First-principles data

According to LAK on r²SCAN geometries, an O atom (bonded to 1 In, 1 Ga and 1 Zn; 3.73 Å from the defect) at interstitial H (charge +1; as a hydroxyl; nearest metals Ga at 2.4 Å, Zn at 2.5 Å, Zn at 2.7 Å, Zn at 2.8 Å and Ga at 2.9 Å) in amorphous InGaZnO4 (remark: such values missed their lab check; a learned potential made the glass; includes a lasting rearrangement of the glass) has a nuclear quadrupole coupling constant C_Q of ¹⁷O of 5.26 MHz.